CF4 [I-43m] was studied in BSE on r2SCAN, where its F K-edge linear dichroism equals 0.00 Mb and its BSE core-exciton binding energy of the first F K-edge peak equals 5.5 eV. HfGeC6 [P63mc] was studied in TASK, where its calculated Eg^dir − Eg (TASK) equals 0.02 eV. Within r2SCAN+rVV10, ordered BaAlGe0.75Si0.25 [P-6m2] is found to have a modulus of rigidity (G) of 40 GPa and an E of 94 GPa. M′-type SmTaO4 was studied in Boltzmann equation in r2SCAN, where its relative coherence contribution to the lattice thermal conductivity at 600 K (BTE, r2SCAN) equals 12.00 %, its max/min LTC anisotropy at 600 K (DFT-r2SCAN + BTE) equals 1.48, its lattice contribution to the thermal conductivity along the least conducting axis at 600 K, calculated by solving the BTE with the r²SCAN functional equals 3.05 W/(m K), its mean relative phonon linewidth at 600 K (BTE, r2SCAN) equals 3.90 % and its orientationally averaged κ_lat at 600 K from r2SCAN equals 3.84 W/(m K). LiSi2As3 [Cmc21] was studied in r2SCAN+rVV10, where its calculated direct gap Eg^dir equals 1.68 eV. Within DFT-r2SCAN, SrWMoO7 [P21/c] (temperature: 300) is found to have a highest principal lattice thermal conductivity (LTC) at 300 K from an r2SCAN phonon BTE calculation of 0.89 W/(m K), an isotopically pure average lattice thermal conductivity at 300 K (r2SCAN, BTE) of 0.76 W/(m K), a four-phonon scattering rate of heat-carrying phonons normalized to their total rate at 300 K (Boltzmann equation, r2SCAN functional) of 32.3 %, a Λ50 at 300 K (phonon BTE, r2SCAN) of 3.2 nm, a κph,a (300 K, r2SCAN BTE) of 0.87 W/(m K) and a κ_lat,b (300 K, BTE, r2SCAN) of 0.66 W/(m K). HfNb2C3 [P-3m1] was studied in DFT-r2SCAN, where its modulus of rigidity (G) equals 212 GPa and its E equals 512 GPa. Within DFT-r2SCAN, Ti4Mo3 [R-3] is found to have a density of 7.08 g/cm3, an E_compound − E_competing phases of 25 meV/atom, a cohesive energy per atom of 5.17 eV/atom and a N(EF) of 1.16 per eV per atom.